Computed values

| Compound | Symmetry | Method | Saturation magnetic polarisation J_s [T] |
|---|---|---|---|
| Li3NiMn3O8 | P-1 | r2SCAN+U | 0.66 |